DFT results

Within GGA-PBEsol, monoclinic Nb2Ru2CN3 (P2/m) is found to have a θD from the mean sound velocity of 570.0 K.
Hf3TaC4 (Cmmm) was studied in GGA-PBEsol, where its θD from the mean sound velocity equals 574.3 K.
WRh2Cu (I4/mmm) was studied in GGA-PBEsol, where its θD from the mean sound velocity equals 406.7 K.
tetragonal KTaN2 (I-42d) was studied in GGA-PBEsol, where its θD from the mean sound velocity equals 284.6 K.
Na3ZnF6 (C2/m) was studied in r²SCAN, where its θD from the mean sound velocity equals 329.2 K.
Within GGA-PBEsol, Ag2ZnSiSTe3 (Cm) is found to have a θD from the mean sound velocity of 195.5 K.
Within PET-MAD-S 1.6 (machine-learned potential), GaIn4P2As3 (Imm2) is found to have a θD from the mean sound velocity of 269.5 K.
Within GGA-PBEsol, tetragonal La2PtAg (P4/mmm) is found to have a θD from the mean sound velocity of 131.6 K.
monoclinic AuInSe4 (C2/m) was studied in HSE (remark: doubtful: it relaxed to a cell whose proportions differ from the given one's by over 8%), where its θD from the mean sound velocity equals 163.2 K.
Within GGA-PBEsol, rhombohedral ordered Ba0.8Sr0.2Te (R-3m) is found to have a θD from the mean sound velocity of 181.0 K.
rhombohedral Cu3NbSe3Te (R3m) was studied in GGA-PBEsol, where its θD from the mean sound velocity equals 242.0 K.
tetragonal Na2ZnSnTe4 (I-4) was studied in GGA-PBEsol, where its θD from the mean sound velocity equals 105.1 K.
Within GGA-PBEsol, tetragonal LiAg2SbS4 (I-4) is found to have a θD from the mean sound velocity of 209.2 K.
trigonal ordered Rb0.5Na0.5ZnP (P-3m1) was studied in GAM, where its θD from the mean sound velocity equals 291.2 K.
Within GGA-PBEsol, VRu3 (Pm-3m) is found to have a θD from the mean sound velocity of 529.9 K.
monoclinic Pb3S2Br2 (C2/m) was studied in GGA-PBEsol, where its θD from the mean sound velocity equals 111.1 K.